Calculated properties

Calculations on a 2D sheet of hexagonal InS in No. 194 (1 monolayer) with HSE06@PBE yield an ionization potential of 6.92 eV.
With GGA-PBEsol, we obtain for rhombohedral CuO₂Ti (112̄0) in No. 166 (film 7.3 angstroms in thickness) a density of states within about 0.2 eV of the Fermi level of 0.356 states/eV per atom.
Calculations on hexagonal CoFe (112̄0) in No. 187 (film 4.8 angstroms in thickness) with GGA-PBE (remark: doubtful) yield a work function of 4.30 eV.
Calculations on orthorhombic Cl₆KRbSr₂ in No. 65 with LDA (remark: doubtful: it includes the strain energy of another functional's geometry) yield an energy of formation of -2.42 eV per atom.
Calculations on 2H-CuO₂Sc (112̄0) (film 8.0 angstroms in thickness) with GGA-PBE (remark: doubtful: it includes the strain energy of another functional's geometry) yield a surface energy of 1.03 J/m².
With GGA-PBE, we obtain for Cuᵢ⁰ in monoclinic Al₂Ga₂GeO₈ in No. 12 (26-site supercell, all Δμ = 0 relative to the elemental phases) a defect formation energy of 3.21 eV.
With GLLB-SC, we obtain for alpha-MoO₃ a mean electron mass of 1.09 electron masses.
With GGA-PBEsol, we obtain for a neutral In vacancy in ZnCdIn4O8 in F-43m (28-atom cell) a mean outward shift of the defect site's first shell of neighbours of 0.204 Å and a largest shift of a host atom of 0.261 Å.
With GGA-PBEsol, we obtain for orthorhombic AlGaN₃Sc (010) in No. 44 (film 6.5 angstroms in thickness) an ionization potential of 4.54 eV.
Calculations on cubic AlMnNiSi in No. 216 with MACE-MPA-0 (machine-learned potential) yield a bulk modulus of 143 GPa.
With r²SCAN, we obtain for Zn_Ga in trigonal CuGaSe₂ in No. 156 (substituted fraction x = 1/9) a density of states within about 0.4 eV of the Fermi level of 0.149 states/eV per atom.
With MACE-MPA-0 (machine-learned potential), we obtain for trigonal CGeSi₂ (112̄0) in No. 156 (film 6.9 angstroms in thickness) a surface energy of 0.71 J/m².